{"compound": "the reaction Rh(CH2CHCH2)* + O* → Rh(CH2CHCH)* + OH* on Rh(100)", "method": "r2SCAN+rVV10//rev-vdW-DF2", "remark": "this method puts whole depositions too far uphill", "ΔE of reaction with adsorbates at infinite separation [eV]": -0.15}